First-principles data

NaAgC₂N₂ [C2/c, No. 15]; r²SCAN; volumetric mass density: 2.95 g cm⁻³